Calculated properties

compound  space group  theory  result
Mn2ScGeC  Cmcm  r²SCAN  shortest Mn–C bond length 1.85 angstrom; shortest Mn–Ge bond length 2.41 angstrom; shortest Sc–C bond length 2.45 angstrom
Al2Ca3Ge2  Immm  r²SCAN  elastic constant C11 133 GPa; elastic constant C12 18.4 GPa; elastic constant C13 26.1 GPa; elastic constant C22 81.4 GPa; elastic constant C23 23.9 GPa; elastic constant C33 117 GPa
Ga2AgBa3  Cmmm  r²SCAN  unscreened free-electron (Drude) plasma energy 3.63 eV; minimum unscreened plasma energy over polarizations 2.75 eV; energy of the lowest plasmon mode 9.01 eV; LSPR quality factor −ε′/ε″ (λ = 633 nm) 0.68; solar absorptance of an opaque sample 38 %; visible light transmittance of a 10 nm film 38 %
Ca2PdGa3  Cm  r²SCAN  mean Bader basin volume V_Bader of Ca 14.1 Å³; mean Bader basin volume V_Bader of Pd 26.4 Å³; mean Bader basin volume V_Bader of Ga 23.2 Å³
Mn6GaAl  P4/mmm  r²SCAN  calculated band gap 0.00 eV
VCu3SeS3  R3m  r²SCAN  average Bader charge of Cu 0.50 e; average Bader charge of V 1.45 e; average Bader charge of Se -0.62 e; average Bader charge of S -0.78 e
RbCs2I3  P-3m1  r²SCAN+rVV10  abs(CQ) for Rb 2.73 MHz; highest Rb NQR frequency 1.36 MHz
Zr4AuS8  F-43m  r²SCAN  interband ε2 at 0.5 eV 1.8; interband ε2 at 0.75 eV 0.52; interband ε2 at 1 eV 1.1; interband ε2 at 1.25 eV 1.9; interband ε2 at 1.5 eV 1.6; interband ε2 at 2 eV 4.0
GaIn5S6  P21/m  r²SCAN shifted to the HSE06 gap  refractive index at 589 nm for light polarized along b 2.99; refractive index (589 nm, 27° from c) 3.03; refractive index n at 24° from [100] (λ = 589 nm) 3.31
FeBPO6H2  P3221  r²SCAN+U  elastic constant C11 154 GPa; elastic constant C12 72.4 GPa; elastic constant C13 57.3 GPa; elastic constant C33 167 GPa; elastic constant C44 30.5 GPa; elastic constant C14 -5.9 GPa
CuPt3Ca2  P63/mmc  r²SCAN  Ca-3d N(EF) per eV per Ca atom 0.26; Pt-5d N(EF) per eV per Pt atom 0.34; Cu-3d N(EF) per eV per Cu atom 0.15
AuRhTi6  Pm-3  r²SCAN  interband ε2 at 3 eV 12; interband ε2 at 5 eV 7.7